Computed values

According to DFT-HSE06, a platinum substitutional on aluminum (Pt_Al) in 2H-AlN (q = +1, 2 unpaired spins) (remark: its small supercell probably lowers the symmetry) has a d(Pt–N) to the closest N atom of 2.02 Å, a Pt–N stretching force constant for the nearest N atom of 11.1 eV/Å², a Pt–N distance (2nd to 4th nearest N atoms) of 2.04 Å and a k_stretch(Pt–N) for the 2nd–4th closest N atoms to Pt of 6.9 eV/Å².
According to r2SCAN on r2SCAN+rVV10 geometries, intact adsorbed HfCp(NMe2)3 on adsorbate-free Pt(111) (at a coverage of 0.94/nm²) has a work function after adsorption of 3.36 eV.
According to HSE06 on r2SCAN geometries, an O atom (bonded to 1 In and 2 Ga; 2.72 Å from the defect) at interstitial H (charge -1; as H on metal; nearest metals Ga at 1.5 Å, In at 2.5 Å, Ga at 2.6 Å, Ga at 3.1 Å and In at 3.4 Å) in amorphous oxide of In and Ga in the atomic ratio 2:1 (remark: such values missed their lab check; a learned potential made the glass; usually not the lowest form at this charge; includes a lasting rearrangement of the glass; the sign means little, as η is near 1) has a ¹⁷O quadrupole coupling C_Q (eQV_zz/h) of -4.35 MHz.
According to DD-PBE0 on HSE06 geometries, Ag on Ti's site in rutile TiO2 [P42/mnm] (charge -2, spin 1/2, about C2h symmetry, nucleus: Ti with 6 O at 1.87 to 2.05 Å, 3.49 Å from the atom with the most spin, mean of 2 alike) (remark: not checked against measurements) has an e²qQ/h of ⁴⁷Ti of -14.3 MHz.
According to r2SCAN+rVV10, the reaction Si-O + NH3 → Si-NH2 + H-O of one molecule with one Si-O bond in amorphous SiO2 (densified) (site selected as typical, Si–O distance 1.62 Å, first shell of 4 O for the attacked Si and 2 Si for the leaving O, Si–O–Si = 137°) (remark: the glass is a bond-switching model) has a calculated gamma-point energy gap of the simulation cell before exposure to the molecule of 6.13 eV and a calculated supercell band gap at Γ with the unreacted molecule nearby of 5.44 eV.
According to LAK on r2SCAN geometries, an O atom (bonded to 3 Ga; to 4 Ga without the defect; 3.36 Å from the defect) at an O vacancy holding two H (charge 0; as two H on metals; the missing O was bonded to 1 In and 2 Ga; nearest metals Ga at 2.0 Å, In at 2.0 Å, Ga at 2.4 Å, Ga at 3.0 Å and Ga at 3.2 Å) in amorphous oxide of In and Ga in the atomic ratio 1:5 (remark: such values missed their lab check; a learned potential made the glass) has a ¹⁷O quadrupole coupling C_Q (eQV_zz/h) of 4.28 MHz.
At the r2SCAN+rVV10 level, the etch step *OH + *OH → *O + H2O(g) (H2O forming from OH and a neighbouring OH; once the site has reacted with 2 HF) on bare (0001) surface of hexagonal La2O3 (supercell cross-section 1.20 nm²) (remark: the initial surface may have a lower form) shows a slab valence band maximum (VBM) including surface states, relative to vacuum, before reaction of -5.51 eV and a lowest unoccupied orbital energy of the initial slab on the absolute vacuum scale of -1.32 eV.
According to r2SCAN on HSE06 geometries, a chromium substitutional on hafnium (Cr_Hf) in HfO4Zr [Pc] (polar orthorhombic phase, Hf and Zr in alternate (001) planes, charge -1, spin 3/2, about C1 symmetry, nucleus: Cr with 6 O at 1.94 to 2.21 Å, part of the defect and with the most spin) has a Voronoi atomic spin population ρ of 2.848 electrons.
At the PBEsol on rescaled r2SCAN geometries level, a free-standing [010] nanowire (d = 0.57 nm) of PdSi [Pnma] (6 atoms per unit cell, composition Pd3Si3) (remark: not checked against measurements) shows an energy per atom relative to the bulk crystal at 0 K of 1.171 eV per atom and an excess energy per unit nominal surface area at 0 K of 1.84 J/m².
At the DD-PBE0 on HSE06 geometries level, the beryllium-boron pair (Be_B–B_N) in hexagonal BN (S = 1/2 center of roughly Cs symmetry in charge state 0, lattice constants from experiment) shows an integrated spin density summed over all B sites of 0.72 electrons, an integrated spin density summed over all Be sites of 0.09 electrons and an integrated spin density summed over all N sites of 0.19 electrons.
According to PBEsol on r2SCAN+rVV10 geometries, a vacuum-separated HfO2 (001) slab containing 6 cation layers and constructed from the monoclinic structure (space group P21/c) (2×1, bare, 1 Ce for Hf per cell (53 Å²), dopants in the cation layer just beneath the outermost one) (remark: the same calculation in r2SCAN+rVV10 missed its lab check) has a Ce segregation energy relative to the film centre, negative when favourable of -0.122 eV per Ce.
At the r2SCAN-D4/SMD//B3LYP-D4 level, Si–C bond cleavage by aqueous OH⁻ in the low-k organosilicate cluster model Si(OH)3-CH3 (microsolvated by 4 extra waters, 1 mol/L etchant, associative route) (remark: this method missed its lab check; B3LYP-D4 and ωB97M-V disagree, so the saddle may be misplaced) shows a Gibbs free energy barrier at 25 °C (largest rise from the reactants or any preceding minimum) of 137.8 kJ/mol and a log10 of the per-bond transition state theory rate in s⁻¹ at 25 °C in 1 M etchant of -11.4.
At the RPBE level, a single W adatom on the Cu(100) surface alloy with 25 at.% Cr in the outermost layer (remark: not checked against measurements; the adatom is metastable, as it's lower once it enters or rearranges the surface; functionals disagree on its spin; the added element's arrangement is assumed) shows an exchange diffusion barrier with a surface atom of 0.583 eV.
At the rev-vdW-DF2//r2SCAN+rVV10 level, the ligand transfer F* + CF3COOH → CF3COO* + HF, which hands CF3COO to a top La atom (originally bonded to 9 F) on LaF3(0001) (1.33 nm² cell) (remark: r2SCAN+rVV10 missed its lab check on barriers; a lower path may exist; the barrier may be largely the molecule's release from another site; the saddle covers only part of the step; the saddle may be that of another motion) shows a ΔE‡ relative to the adsorbed state of 0.52 eV, a transition state energy with respect to the separated reactants of -0.40 eV, a reverse activation barrier relative to the adsorbed products of 0.36 eV and an overall activation barrier including product desorption (maximum energy increase from any state to a subsequent one) of 0.77 eV.
At the ωB97M-V/SMD//B3LYP-D4 level, the aqueous oxidation of the Si-H bond of Si-H on the dimer of a nine-atom cage cut from Si(100) and capped with H (a cluster model of silicon) by H2O2 with HCl (3 extra explicit H2O, preassociated etchant at 1 mol/L, concerted oxidation) (remark: this method missed its lab check) shows an electronic energy of the pre-reaction complex with respect to the separated reactants of -30.3 kJ/mol and a ΔE_elec of the product complex vs. separated reactants of -452.2 kJ/mol.
At the DFT-PBEsol level, the band of the Hf-O stretch of OH bonded to Hf (mixed with the torsion of OH bonded to Hf; one mode per cell) at the reacting site before the step OH* + MeSO3H → O3SMe* + H2O on hydroxylated monoclinic HfO2(-111) with terminal and bridging OH densities of 2.3 and 2.3 nm⁻² respectively (supercell cross-section 1.3 nm²) shows an average length of the stretching bonds of 2.049 Å.
According to HSE06 + one-dimensional multiphonon theory, a phosphorus substitutional on oxygen (P_O) in wurtzite OZn [P63mc] (total magnetic moment 0 μB for q = +5 and 1 μB for q = +4, metastable configuration at q = +5) (remark: it has rearranged away from the named sites; the same atoms are lower as another defect; one charge is never the lowest (negative U); an unsure charge correction; from an extrapolated curve; near or past the s-wave limit, so it only shows fast capture; such values missed their lab check badly, and real capture can be far faster) has a σ_n (direct multiphonon, 300 K, q = +5) of 1.2e-11 cm², a σ_n (direct multiphonon, 150 K, q = +5) of 1.7e-11 cm², a σ_n (direct multiphonon, 450 K, q = +5) of 9.6e-12 cm², a direct multiphonon rate coefficient for electron capture at T = 300 K into the defect with initial charge q = +5 of 0.00029 cm³/s and an activation energy of the electron capture cross-section near 300 K, charge state +5 of -0.01 eV.
At the r2SCAN+rVV10 level, the reaction Si-O + CH3OH → Si-OCH3 + H-O of one molecule with one Si-O bond in a-SiOCN (11 at.% H, Si40O40N18C10H14 supercell) (in the final state after cleaving one typical 1.64 Å bond of a 120° Si–O–Si bridge, attacked Si center with 2 O and 2 C ligands, leaving O linked to 2 Si) (remark: the glass is a bond-switching model; other bonds change too; the attacked bond doesn't fully break) shows a separation between the Si under attack and the departing O of 1.84 Å, an interatomic distance from the attacked Si center to the O of the reacting molecule of 1.80 Å, an O(molecule)–H(transferred) distance of 3.11 Å and a distance between the leaving O and the transferred H of 0.98 Å.
At the PBEsol + non-self-consistent spin-orbit coupling on rescaled r2SCAN geometries level, a free-standing [001] nanowire (d = 0.86 nm) of IrSi [Pnma] (26 atoms per unit cell, composition Ir13Si13) shows a density of states at the Fermi level of 0.549 states/(eV atom).
According to RPBE, CdTe [F-43m] (in compression along [100], other stresses relaxed) has a true compressive stress at 12% compression of 1.97 GPa, a true compressive stress at 14% compression of 2.17 GPa, a true compressive stress at 16% compression of 2.34 GPa, a true compressive stress at 18% compression of 2.48 GPa, a true compressive stress at 20% compression of 2.62 GPa and a true compressive stress at 22% compression of 2.75 GPa.
According to transition-state theory with Eckart tunneling on r2SCAN-D4//ωB97X-D3(BJ), the gas-phase reaction MoH2Cp2 + Si(NH2)(OSiH3)3 → MoH2(NH2)Cp + Si(OSiH3)3(cyclo[CHCHCHCHCH]) (second reactant: a molecular model of an amino group on oxide; surface modeled: silicon oxynitride) (remark: not checked against measurements; another of the model's groups binds in the highest saddle, which may lie too low; part of the path wasn't followed, so the barrier may be higher) has a log10 rate constant (cm3 molecule-1 s-1, 100 °C, high-P limit) of -49.9, a log10 rate constant (cm3 molecule-1 s-1, 200 °C, high-P limit) of -43.2, a log10 rate constant (cm3 molecule-1 s-1, 300 °C, high-P limit) of -38.7 and a log10 rate constant (cm3 molecule-1 s-1, 400 °C, high-P limit) of -35.6.
At the RPBE//rev-vdW-DF2 level, SiCl4(ads) → SiCl3(ads) + Cl(ads) on MoSi2(112) (tetragonal, Si termination, Br precoverage 6.5 nm⁻²) (cell cross-section 1.24 nm^2) (remark: the layer has a lower arrangement that the search missed; the surface itself rearranges; the layer rearranges into a higher form than its reference, and a lower one may exist; it binds differently on the clean surface) shows a ΔΔE_TS (covered − clean, each vs. gas phase) of 2.19 eV.
At the r2SCAN+rVV10 on r2SCAN geometries level, brittle cleavage along a (0001) sheet of Ge solutes occupying Ru lattice sites in Ru [P63/mmc] (germanium sheet concentration 3.95/nm², equivalent to 1 in every 4 primitive planar cells, neutral supercell, split at an interlayer distance of 2.13 Å) (remark: the same calculation in r2SCAN missed its lab check; r2SCAN probably overstates the clean faces' magnetism) shows a change in relaxed cleavage energy per germanium atom (energy of segregation from the crystal to the cleaved surface, negative means embrittlement) of -1.57 eV and a relaxed (W_sep − W_sep,pure)/W_sep,pure of -15.2 %.
According to DFT-HSE06, an O vacancy near the interface of amorphous Al2O3 on amorphous SiO2 (6.1 Å into the amorphous SiO2 from interface 1, total charge +1, reaction: among the atoms of Si-H-Si, a step that breaks Si-H and forms O-H) (remark: one path at one site in one model; may include a change elsewhere in the stack; not checked against measurements) has a reaction energy (negative = exothermic) of 2.16 eV.